Compound  System  Theory  Remark  Result
gas-phase ion-pair formation e⁻ + Ir(iPr-amd)(CO) → Ir(iPr-amd)⁻ (rearranged) + CO⁺ + e⁻  iPr-amd: N,N'-diisopropylacetamidinato  PBE0-D3(BJ)//ωB97X-D3(BJ)  not checked against measurements; includes a large, rough spin-orbit shift; a ground state's spin is unsure  thermochemical threshold energy at 0 K 16.65 eV
Ir(111) surface with a 1/4 ML (2×2) oxygen overlayer in fcc hollow sites  surface O atom (bonded to Ir, and to Si of the adsorbate; 0.8 Å above the adsorbate-free surface's top heavy atom) beside reacted Si(OEt)4 (split into C6H15O3Si (on Ir and O) and C2H5O (on Ir)), at a coverage of 0.98/nm²  RPBE ΔSCF on r2SCAN+rVV10 geometries  its lab check passed, but had no case like this; other products may be lower  core-level O 1s binding energy (from the Fermi level, calibrated to one measured line) 529.50 eV